Calculated properties

We ran optB88-vdW//r2SCAN+rVV10 on the reaction O-H* + MoO2Cl2 → O-MoO2Cl* + HCl at a full inhibitor layer of (3-aminopropyl)triethoxysilane (bound by APTES + H* → SiC7H18NO2* + C2H6O; 1.4 per nm²) on amorphous SiO2 with 4.1 OH per nm² (1.45 nm² cell) (remark: not checked against measurements; one patch of a glass that a learned potential made; the slab has a lower form) and found that its reaction energy (from the separated reactants to the adsorbed products) is 0.02 eV.
When the reaction [C5H9O2]* + Hf(NMe2)4 → NMe2* + [C5H9O2]Hf(NMe2)3* (Hf(NMe2)4 = tetrakis(dimethylamido)hafnium) at a full inhibitor layer of pivalic acid (bound by tBuCOOH → C5H9O2* + ½ H2; 3.8 per nm²), less one molecule per cell, on bare (0001) face of ruthenium (1.57 nm² supercell) is calculated with rev-vdW-DF2//r2SCAN+rVV10 (remark: not checked against measurements; a chelated product may be lower; a product has no bond to the surface, and might desorb), the reaction energy (from the separated reactants to the adsorbed products) is -0.42 eV.
When the reaction [C4H9S]* + MoCp2H2 → H* + [C4H9S]MoH(C5H5)2 (MoCp2H2 = bis(cyclopentadienyl)dihydridomolybdenum) at a full inhibitor layer of butanethiol (bound by BuSH → C4H9S* + ½ H2; 5.9 per nm²) on bare (110) face of molybdenum (1.54 nm² supercell) is calculated with rev-vdW-DF2//r2SCAN+rVV10 (remark: not checked against measurements; other bonds change too), the reaction energy (from the separated reactants to the adsorbed products) is 3.91 eV and the reaction energy (from the separated reactants to the separated products) is 1.82 eV.
When the reaction CNH* → CN* + H* on N/Ti-terminated TiN(100) is calculated with rev-vdW-DF2 (remark: not checked against measurements), the reaction energy (each species adsorbed separately) is -0.20 eV.
We ran rev-vdW-DF2 on the reaction IrO(MeCp)* → IrO* + (MeCp)* on Ir(111) (remark: this method puts whole depositions too far uphill) and found that its reaction energy (each species adsorbed separately) is -0.58 eV.
We ran optB88-vdW//r2SCAN+rVV10 on the reaction aniline → NHPh* + H* (by N-H scission) on unpassivated a-Al2O3 slab without adsorbates (1.11 nm² supercell) (remark: not checked against measurements; one patch of a glass that a learned potential made) and found that its reaction energy (from the separated reactants to the adsorbed products) is -1.73 eV.
When the reaction Hf(NMe2)4 → Hf(NMe2)3* + NMe2* (Hf(NMe2)4 = tetrakis(dimethylamido)hafnium) at a full inhibitor layer of butyl(dimethylamino)dimethylsilane (bound by SiMe2(nBu)(NMe2) → SiC8H20N* + ½ H2; 2.0 per nm²), less one molecule per cell, on bare W(110) (1.48 nm² cell) is calculated with optB88-vdW//r2SCAN+rVV10 (remark: not checked against measurements), the reaction energy (from the separated reactants to the adsorbed products) is -1.51 eV.
We ran rev-vdW-DF2//r2SCAN+rVV10 on the reaction SiMe(NMe2)3 → SiMe(NMe2)2* + NMe2* (SiMe(NMe2)3 = tris(dimethylamino)(methyl)silane) on bare (111) face of copper (0.88 nm² supercell) (remark: not checked against measurements) and found that its reaction energy (from the separated reactants to the adsorbed products, with the surface annealed) is -0.13 eV.
We ran rev-vdW-DF2 on the reaction AlCpCl* → Al(Cp)* + Cl* on Al/Rh-terminated RhAl(110) (remark: this method puts whole depositions too far uphill) and found that its reaction energy (each species adsorbed separately) is 0.19 eV.
When the reaction Ta(N(CH3)2)2(NH2)* → Ta(N(CH3)2)2(NH)* + H* on N-terminated ε-TaN(10-11) is calculated with optB88-vdW//rev-vdW-DF2 (remark: this method puts whole depositions too far uphill), the reaction energy (each species adsorbed separately) is -1.66 eV.
When the reaction Mo(CO)6 → MoC6O6* (in which the surface's Si-N bond parts) on amorphous Si3N4 with 4.3 F and 4.3 NH per nm² (1.16 nm² cell) is calculated with rev-vdW-DF2//r2SCAN+rVV10 (remark: not checked against measurements; its edge-sharing tetrahedra may be unusually reactive; one patch of a glass that a learned potential made; the slab has a lower form), the reaction energy (from the separated reactants to the adsorbed products) is -0.30 eV.
We ran HSE06-D3(BJ)//r2SCAN+rVV10 on the reaction SiHCl* → Si* + HCl(g) (elimination from an adsorbed fragment; the group's Cl leaves with one of its own H atoms) bridging neighbouring atoms of two dimers in one row (Si and Si) on otherwise clean Si(001)-2×1 (2.36 nm² cell) (remark: not checked against measurements; a state with two lone dangling bonds may have a lower, spin-polarized form) and found that its reaction energy (to the separated products) is 2.11 eV.
We ran rev-vdW-DF2//r2SCAN+rVV10 on the reaction O-H* + Hf(MeCp)2Me2 → O-Hf(MeCp)Me2* + MeCpH (Hf(MeCp)2Me2 = dimethylbis(methylcyclopentadienyl)hafnium) at a full inhibitor layer of bis(dimethylamino)dimethylsilane (bound by SiMe2(NMe2)2 + H* → SiC4H12N* + C2H7N; 1.7 per nm²), less one molecule per cell, on a-HfO2 (6.7 OH/nm²) (1.19 nm² supercell) (remark: not checked against measurements; a surface atom is drawn up, over an unknown barrier; one patch of a glass that a learned potential made) and found that its reaction energy (from the separated reactants to the adsorbed products) is -0.14 eV and its reaction energy (from the separated reactants to the separated products) is 0.61 eV.